Simulation summary

When a RuAl(110)/Pca2_1-Hf0.5Zr0.5O2(001)/RuAl(110) heterostructure under short-circuit boundary conditions (8 cation planes thick, ordered alloy, CsCl-type RuAl strained to fit the film, abrupt single-domain model, polarization counted from cubic fluorite, with 1/2 O removed and 1/2 F added for each outermost cation at its top interface, polarized away from the top interface) is calculated with r2SCAN+rVV10 (remark: not checked against measurements; includes any change in the interface's reconstruction), the energy change from the stoichiometric interface (relative to O2 and F2 at 0 K, uncorrected) is 0.17 eV per O replaced.